Computed values

PET-MAD-S 1.6 (machine-learned potential) gives BaMg4Ge2Si [P4/mmm, no. 123] a volume of 23 Å³/atom.
DFT-HSE06 gives Ti6N [P-31m, no. 162] (remark: without LO-TO splitting) a highest phonon wavenumber at q = 0 (without LO–TO splitting) of 560 cm-1.
EAM (force field) predicts that Cu2Al3 [P-3m1, no. 164] ([11-20], [0001] shear strain component = +2.4%) has a minimum optical phonon frequency ω_min at the Γ point (imaginary modes negative) of 175.2 cm-1.
HSE06+D3(BJ) predicts that ordered Ti0.25Hf0.75S0.25Se1.75 [P3m1, no. 156] has a calculated electronic band gap of 0.5 eV.
DFT-PBEsol predicts that Ca4Zr3PbO12 [Im-3m, no. 229] (remark: without LO-TO splitting) has a highest phonon wavenumber at q = 0 (without LO–TO splitting) of 840 cm-1.
PET-OMat-S (machine-learned potential) gives Sc3Al [I4/mmm, no. 139] a ΔH_f of -0.2 eV atom⁻¹.
DFT-PBEsol predicts that LuAuF6 [R-3] (on the lattice of YAuF6) has an average nearest-neighbor distance ⟨d_NN⟩ of 2.108 angstrom and an average nearest-neighbor distance at the 6-coordinate Lu site of 2.107 angstrom.
DFT-HSE06 gives Ca4TeSI2 [P2/m, no. 10] a minimum optical phonon frequency ω_min at the Γ point (imaginary modes negative) of 52.45 cm-1.
MACE-MPA-0 (machine-learned potential) predicts that In4Au4BiSb3 [P-43m, no. 215] has a ΔH_f of -0.1 eV atom⁻¹.
DFT-PBEsol predicts that Ni8N [Fm-3m, no. 225] has a near-Fermi-level density of states (DOS, window half-width ≈ 0.2 eV) of 1.379 states/eV per atom, a DOS spin polarization near E_F of -41.61 %, a G_H of 76.06 GPa, a polycrystalline Young's modulus (Hill) of 205.5 GPa, a c11 of 308.8 GPa and a c12 of 190.6 GPa.
r²SCAN+D4 gives Ag3SO4F [P-43m] a CBM effective mass of 0.43 m₀.
DFT-r2SCAN predicts that Sc2AgSn [Fm-3m, no. 225] (remark: doubtful: two programs disagree under PBEsol) has an electron-phonon resistivity at 300 K of 91 micro-ohm cm.